DFT results

Ga2BaTe4 (Cccm, no. 66)
functional: r2SCAN+rVV10
formation energy: -0.93 eV per atom

HfBa3Sb2O9 (P3m1, no. 156)
functional: hybrid DFT (HSE06)
calculated band gap: 2.83 eV

W5Ti2Hf (I4/mmm, no. 139)
functional: PET-OMAD
rise of pressure for each kelvin at fixed volume and 300 K by a learned potential: 4.39 MPa/K

PdNa18O8 (P-31m, no. 162)
functional: DFT (r2SCAN)
volume: 15.0 Å³ per atom

CaPd2Ge2 (I4/mmm), wavelength: 633, thickness: 10
functional: DFT (PBEsol)
least plasma energy over polarisations: 5.22 eV
ratio of the second-greatest to the greatest of the three principal plasma energies: 0.91
reflectance at 633 nm: 62 %
plasmonic quality −ε1/ε2 at 633 nm: 0.71
lightness L*: 76
redness a*: 8

ScLiS2 (R-3m, no. 166)
functional: r2SCAN+rVV10
formation energy: -2.04 eV per atom

orthorhombic beryllium silicon nitride (Pna21, no. 33)
functional: G₀W₀@r2SCAN
least direct gap by G0W0 from r2SCAN: 7.59 eV
excess of the least direct gap over the band gap by G0W0 from r2SCAN: 0.17 eV

Ga5NiLu3 (P-62m, no. 189)
functional: DFT (r2SCAN)
density: 9.59 g/cm³
energy above competing phases: -36 meV/atom
cohesive energy: 4.25 eV/atom
states at Fermi level: 0.23 per eV per atom